DFT results

[r²SCAN+rVV10] RhPd2, (0001) thin film, ~14 Å slab cut parallel to {111} of the cubic parent structure, with Ni occupying the outermost Pd sites: DOS within ~0.2 eV of EF = 1.067 states/eV per atom, spin polarization ratio near the Fermi energy = -58.01 %, maximum spin magnetic moment on a single atom = 1.118 Bohr magnetons